Task: estimate the r2SCAN+U result for TaNiNdCaO$_{6}$ [#2] (remark: 4f levels left out).
Answer: computed smallest direct gap 4.08 eV

Q: What does HSE give for HfScAgSe$_{4}$ [#6]?
A: The computed smallest direct gap is 1.29 eV, the computed band gap including spin-orbit coupling is 1.20 eV, the ρ is 5.84 g/cc and the energy relative to competing phases is 20 meV/atom.